Calculated properties

a two-atom system of uncharged K and Tc in free space (lowest-energy spin-unrestricted solution found) was studied in scalar-relativistic r²SCAN, where its 2M_S at R = 0.25 Å equals 2, its 2M_S at R = 0.3 Å equals 4, its 2M_S at R = 0.35 Å equals 4, its 2M_S at R = 0.4 Å equals 2, its 2M_S at R = 0.45 Å equals 0.00 and its 2M_S at R = 0.5 Å equals 0.00.

a Si vacancy near the interface of pseudomorphic Si0.75Ge0.25 on Si(001) (4.8 Å into the Si from interface 1, at a site bonded to 4 Si) was studied in HISS (remark: one site in one model; the same calculation in HSE06 missed its lab check), where its defect transition level (+1/0) above EV of Si0.75Ge0.25 equals 0.19 eV, its defect transition level (0/-1) above EV of Si0.75Ge0.25 equals 0.61 eV and its defect transition level (-1/-2) above EV of Si0.75Ge0.25 equals 0.94 eV.

Within ωB97M-V//ωB97X-D3(BJ), gaseous SiHFI2 (name: fluorodiiodosilane) (remark: not checked against measurements) is found to have an adiabatic electron affinity (EA_a) of 1.14 eV and an anion vertical detachment energy of 2.59 eV.

Within r²SCAN+rVV10, magnesium-doped ZnO, hexagonal BN-like polymorph with planarity enforced, 41.7% cation-site doping (unstressed, disorder represented by a single Zn28Mg20O48 quasirandom cell) (remark: not checked against measurements) is found to have a total energy relative to the wurtzite structure of 24.2 meV per formula unit.

Within HSE06 on r²SCAN geometries, an In atom (neighbours O at 2.11, 2.17, 2.25, 2.25 and 2.38 Å; H at 1.87 Å; nearest metal In at 3.23 Å; 1.8 Å from the defect) at an O vacancy holding one H (charge -1; as H on metal; the missing O was bonded to 4 In; nearest metals In at 1.8 Å, In at 2.0 Å, In at 2.6 Å, In at 2.8 Å and In at 3.4 Å) in a-In–Ga–Zn–O with cation ratio In:Ga:Zn = 4:1:1 (remark: such values missed their lab check, which had only other elements; a learned potential made the glass; it may ionize in a larger cell; metals trap two of the electrons, and in HSE06 such forms are almost never as stable as charge +1) is found to have a quadrupole coupling constant C_Q of ¹¹⁵In of -262 MHz and an asymmetry parameter of the nuclear quadrupole interaction of 0.10.

Within ωB97M-V//r²SCAN+rVV10, SiCl4 on GaN(10-10) with every top Ga capped by one NH2 and every top N capped by one H (coverage 1.01 per nm², reacted: split into SiNH2Cl3 (with NH2 from the surface, unbound) and Cl (on Ga), 1 Si-Cl bond opened) (remark: not checked against measurements; other products may be lower) is found to have a ΔE_ads, reactive, from the gas phase (exothermic < 0) of -1.58 eV.

An O atom (bonded to 3 Al at 1.82 to 1.88 Å; 6.5 Å into the amorphous Al2O3 from the interface) in a stack of non-crystalline Al2O3 on top of a single MoS2 monolayer was studied in HSE06 ΔSCF on HSE06+D3(BJ) geometries (remark: atoms' shifts narrowly missed their lab check; one small model of the interface), where its O 1s XPS peak shift towards higher binding energy from the average position inside the amorphous Al2O3 equals -0.59 eV.

Within BEEF-vdW on rescaled rev-vdW-DF2 geometries, the Zn_Si defect in the topmost plane of the Si-terminated (110) surface of Mo3Si (remark: the same calculation in rev-vdW-DF2 missed its lab check on pure metals) is found to have a substitution energy E_sub (Zn on the Si site, elemental solid reference states) of 1.01 eV and an E_segr from a like site at 3.2 Å depth to this site (negative if exothermic) of -0.17 eV.

Within DD-PBE0 on HSE06 geometries, a vacancy of O next to a vacancy of O in hexagonal La2O3 (P-3m1) (charge +1, spin 1/2, on the O site with 6 La at a mean 2.73 Å and the O site with 4 La at a mean 2.39 Å, about Cs symmetry, nucleus: La with 6 O at 2.32 to 2.76 Å, 6.82 Å from the atom with the most spin, mean of 2 alike) (remark: hardly checked against measurements for such a metal; the orbital term is left out, and may be large; the isotropic part lacks core polarization) is found to have a ¹³⁹La isotropic hyperfine coupling constant of 106 MHz and a ¹³⁹La dipolar hyperfine term A_dip (A∥ = A_iso + 2A_dip) of 15.5 MHz.

An O atom (bonded to 1 In, 1 Ga and 2 Zn; 2.90 Å from the defect) at an O vacancy holding one H (charge -1; as H on metal; the missing O was bonded to 1 Ga and 3 Zn; nearest metals Zn at 2.0 Å, Ga at 2.2 Å, Zn at 2.5 Å, Zn at 2.5 Å and Zn at 2.7 Å) in a-InGaZnO4 at a low density of 5.53 g/cm³ was studied in HSE06 on r²SCAN geometries (remark: such values missed their lab check; a learned potential made the glass; it may ionize in a larger cell; metals trap two of the electrons, and in HSE06 such forms are almost never as stable as charge +1), where its NQCC C_Q for ¹⁷O equals -2.44 MHz.

the breaking of the Ge-Sn bond in a cluster model of GeSn, GeH3-SnH3, on reaction with HF2⁻ in the aqueous phase (3 extra explicit H2O, [etchant] = 1 M, direct route, no adduct) was studied in PBE0-D3(BJ)/SMD//B3LYP-D4 (remark: this method missed its lab check), where its Δ‡G at 25 °C (greatest increase from the reactants or any preceding local minimum) equals 131.3 kJ/mol and its log10 of the pseudo-first-order Eyring rate constant per bond in s⁻¹ at 25 °C and 1 mol/L etchant equals -10.2.

Within ωB97M-V//ωB97X-D3(BJ), the TeO2Cl + Cl⁻ channel of DEA to gaseous TeO2Cl2 (remark: not checked against measurements) is found to have a thermochemical threshold Eth(0 K) of -1.39 eV.